Calculated properties

Crystal	Case	Method	Remark	Isotropic ⁹¹Zr hyperfine coupling a [MHz]
monoclinic ZrO2	Ti-Y pair (Ti_Zr–Y_Zr), charge 0, spin 1/2, about C1 symmetry, nucleus: Zr with 7 O at 2.01 to 2.35 Å, 2.19 Å from the atom with the most spin	DD-PBE0 on HSE06 geometries	a lower, rearranged state exists; the isotropic part is numerically unsure by about 3 MHz; the isotropic part lacks core polarization	10.9